Computed values

crystal; symmetry; system; method; energy of formation [eV/atom]; experimental value
TaNi; Pm-3m; -; r2SCAN; -0.05; -
Zr2Al; I4/mmm; -; r2SCAN; -0.29; -
S3O4Cl6; C2; -; r2SCAN+D4; -0.59; -
ZrTe2I2; Cm; -; r2SCAN+D4; -0.78; -
CaBi6Zr6F44; F-43m; -; PBE0; -3.29; -
Mn9O8Cl2; P-4m2; -; r2SCAN; -1.84; -
Cs2NaCoAs2; C2/m; -; r2SCAN; -0.39; -
Sc2ICl2; C2/m; -; r2SCAN+rVV10; -1.75; -
Sr5PtHg2; Fmmm; -; r2SCAN; -0.56; -
LaB3O6; Cc; NSP calculation; PBE; -2.70; -
LiCu3TiS4; P-43m; -; PBE; -0.85; -
Mn4Si3S; R3; -; PBE; -0.34; -
V6NiTe; Pm-3; -; PBE; -0.07; -
Heusler Pd2MnAl; Fm-3m; -; r2SCAN; -0.72; -
U2BC; C2/m; -; PBE; -0.25; -
MgMn2As2; P-4m2; -; r2SCAN; -0.56; -
Cs4PdBr2; Cmmm; -; r2SCAN+rVV10; -1.06; -
EuNiAs; P63/mmc; -; r2SCAN; -0.98; -
Cs2K3NaP2; P-6m2; -; r2SCAN; -0.32; -
U7B2C7; Cmmm; -; r2SCAN; -0.33; -
BaCuN; I4/mmm; -; r2SCAN; -0.47; -
Al2V3O6; C2/m; -; r2SCAN+U; -2.62; -
FeS; Imm2; -; r2SCAN+rVV10; -0.46; FeS (phase not stated): formation enthalpy -96.2 kJ/mol (298 K)
Re3S2Br5; P-1; NSP calculation; PBE; -0.52; -
LaCe3O4Cl4; P4mm; -; r2SCAN+D3; -3.47; -
Hf2IrB2; P4/mbm; -; r2SCAN; -0.99; -
monoclinic K2TeI6; P21/c; -; PBE; -0.76; -
ZrVSb; I4/mmm; -; PBEsol; -0.49; -
Ni5CdP3; Cmcm; -; r2SCAN; -0.37; -
ellisite (Tl3AsS3); -; -; rev-vdW-DF2; -0.34; -
RbRuIO6; Imma; -; r2SCAN; -0.90; -
KZnAs; P63/mmc; -; r2SCAN+rVV10; -0.59; -